DFT results

Within r2SCAN+rVV10, 2H-tungsten disulfide [P63/mmc, no. 194] is found to have an exfoliation energy normalised by in-plane area of 22.8 meV/Å^2, an ionisation energy of a free-standing layer of 5.96 eV, a 2D magnetization M2D of a freestanding layer of 0 μB per nm², a calculated smallest direct bandgap minus fundamental bandgap of an isolated layer of 0.00 eV and a calculated Eg(monolayer) − Eg(bulk) of 0.84 eV.

Within r2SCAN+U+rVV10, Ni2O(OH)2 [R-3m, no. 166] is found to have an exfoliation energy normalised by in-plane area of 44.0 meV/Å^2.